Calculated properties

[LDA] RuNi2AgAl4 [P4/mmm], Li at the Ag position, 1 out of 4: energy of substitution = -0.45 eV